First-principles data

At the rMS-RPBEl level, CdHg2ZnTeS3 (space group Cm) (remark: doubtful: it includes the strain energy of another functional's geometry) shows a mixing enthalpy with respect to Cm CdHg₂ZnTe₄ and Cm CdHg₂ZnS₄ of 57.65 meV/atom.
According to SOGGA11-X, CdHg2ZnTe3S (space group Cm) (remark: doubtful: it includes the strain energy of another functional's geometry) has a mixing enthalpy with respect to Cm CdHg₂ZnTe₄ and Cm CdHg₂ZnS₄ of 29.19 meV/atom.